[DFT-HSE06] m-hafnium oxide, Lu–Si complex (LuHf–SiHf), charge 0, spin 1/2, about C1 symmetry, nucleus: O with 1 Si at 1.74 Å, 1 Hf at 2.24 Å and 1 Lu at 2.85 Å, 2.12 Å from the atom with the most spin (remark: a lower, rearranged state exists): net p spin on the atom (in its PAW sphere) = 0.409 electrons